First-principles data

1. GeY2S4 in I-4m2, +2.25% uniaxial strain along [001]: HSE06@PBE theoretical electronic band gap 1.95 eV
2. WMoO6 in P21, +1% biaxial strain in the (001) plane: PBEsol theoretical electronic band gap 1.17 eV
3. CuGaO2 in #36: rev-vdW-DF2 theoretical electronic band gap 0.00 eV [expt.: CuGaO2 (phase not stated): optical gap = 3.6 eV (direct absorption edge, at F and L points)]
4. NbWCo6 in #187, AFM stacking of FM (0001) layers: PBE theoretical electronic band gap 0.00 eV